First-principles data

hexagonal RbLuO2 in No. 194 | BEEF-vdW (remark: doubtful: it includes the strain energy of another functional's geometry) | formation energy: -2.74 eV/atom
trigonal CoCu3Sn6 in No. 156 | r2SCAN | volume per atom: 20.0 Å³ per atom
monoclinic MnAlB in No. 12, (010) surface, 8.7 Å film | PBEsol | surface formation energy: 2.68 J/m^2
In5Ga3Te4Se4 in Cm, sheet, 2 layers | r2SCAN+D3(BJ)-ATM | CBM effective mass: 0.30 m0
tetragonal TaWGe2Si2 in No. 123, (110) surface, 6.9 Å film | r2SCAN | surface formation energy: 2.09 J/m^2
La3Ru2Cu4 in C2/m, (001) surface, 8.0 Å film | PBEsol | surface formation energy: 1.09 J/m^2
tetragonal Hf3FePt12 in No. 123, neutral V_Hf defect (site 1 of 2), 32-atom cell | r2SCAN | DOS within ~0.4 eV of EF: 0.583 states/eV per atom | spin polarisation near the Fermi level: -10.01 % | cell spin magnetic moment: 10.19 μ_B | largest on-site spin moment: 3.698 μ_B
trigonal Mn2Ga2Se5 in No. 164, two-dimensional crystal, 2 layers | r2SCAN (remark: not the ground state; doubtful) | spin polarisation near the Fermi level: 71.69 %
tetragonal TiNb2Mo5 in No. 139, Cr_Mo defect (next to 2 Mo, 4 Nb and 2 Ti), 10% Cr | r2SCAN | cell length a: 6.337 Å | cell parameter along the c axis: 6.338 Å | ⟨dNN⟩ (dopant site, 8-fold coordination): 2.723 Å | per-atom volume change ΔV/V0: -1.446 %
monoclinic Sn5Ge3Te4 in No. 8 | MACE-MPA-0 (machine-learned potential) (remark: doubtful: it includes the strain energy of another functional's geometry) | Sn2Te–Ge2Te mixing energy (Cmcm endmembers as reference): 43.16 meV/atom
rhombohedral Ca2ZrPbO6 in No. 146 | HSE06 | cell length a: 5.685 Å | cell parameter along the c axis: 14.53 Å
rhombohedral FeNi6 in No. 148, (10-11) surface, 8.2 Å film | HISS (remark: doubtful: it includes the strain energy of another functional's geometry) | surface formation energy: 1.71 J/m^2
monoclinic Zr8N3O2 in No. 12, (110) surface, 5.5 Å film | vdW-DF3-opt2 | DOS within ~0.2 eV of EF: 0.881 states/eV per atom
Cr2Ru in Fd-3m | WC | DOS within ~0.4 eV of EF: 0.820 states/eV per atom
rhombohedral SrBiO3 in No. 146 | r2SCAN | cell length a: 6.012 Å | cell parameter along the c axis: 15.83 Å
orthorhombic YScAg4 in No. 65 | MACE-MPA-0 (machine-learned potential) | frequency of the lowest Γ-point optical mode (negative values denote imaginary frequencies): 29.25 cm⁻¹
pyrochlore lanthanum zirconate | HSE12 | calculated largest gap near EF: 6.173 eV | calculated electronic gap between occupied and empty levels: 6.173 eV
cubic FeSeS in No. 198, (001) surface, 11.0 Å film | HSE06 | avg. NN distance rNN: 2.247 Å | film thickness (nucleus to nucleus): 9.836 Å | shortest nearest-neighbor distance: 2.215 Å
tetragonal Y5PdIn4 in No. 123 | PBEsol | frequency of the lowest Γ-point optical mode (negative values denote imaginary frequencies): 40.18 cm⁻¹
monoclinic BaSn2O3 in No. 5, neutral Sn_i defect, 36-atom cell | DD-r2SCANH+SOC | calculated electronic gap between occupied and empty levels: 1.300 eV
YNi2Ge, (10-10) thin film, about 10 Å thick (on the ordered crystal's own axes), with Au for the outermost Ni | HSE06 | electron work function: 3.57 eV
tetragonal Sc4PdGa3 in No. 123, (110) surface, 9.4 Å film | HSE12 (remark: doubtful: it includes the strain energy of another functional's geometry) | surface formation energy: 1.30 J/m^2
Nb6MoSn in Pm-3, As substituting for Sn, 1 in 4 | PET-OMAD-S (machine-learned potential) | substitution energy E_sub: -0.81 eV
monoclinic Ge5Si3 in No. 6 | HSE06 | calculated largest gap near EF: 0.848 eV | calculated electronic gap between occupied and empty levels: 0.848 eV
PbSO3 in P21/m, (010) surface, 5.3 Å film | r2SCAN | electron affinity (EA): 2.63 eV
NaLi3Ti4Ir4Sn4 in P-43m | SCAN+rVV10 | CBM effective mass: 0.85 m0
hexagonal Hf6GaBi2 in No. 189, (10-10) surface, 13.1 Å film | r2SCAN | DOS within ~0.2 eV of EF: 0.840 states/eV per atom
tetragonal LaNiGe3 in No. 107, Sb_Ge defect (5-fold site), 1 in 15 | r2SCAN | cell length a: 4.449 Å | cell parameter along the c axis: 9.716 Å | average distance from the dopant site to its nearest neighbor: 2.476 Å | per-atom volume change ΔV/V0: 2.300 %
pyrite-type MgSe2 in No. 205, Br_Se defect, 1 in 16 | HSE06@PBE | calculated largest gap near EF: 1.385 eV | calculated electronic gap between occupied and empty levels: 1.385 eV | cell spin magnetic moment: 1 μ_B | largest on-site spin moment: 0.297 μ_B
orthorhombic AlIn3SbTe3 in No. 71 | WC (remark: doubtful: it includes the strain energy of another functional's geometry) | In4SbTe3–Al4SbTe3 mixing energy (I4/mmm endmembers as reference): 13.92 meV/atom
LaPdIn4Ga2 in P4/mmm, neutral H interstitial, 32-atom cell | BEEF-vdW | DOS within ~0.4 eV of EF: 0.338 states/eV per atom
monoclinic GaAlNSb in No. 9, (010) surface, 3.7 Å film | MS1 (remark: doubtful: it includes the strain energy of another functional's geometry) | surface formation energy: 0.25 J/m^2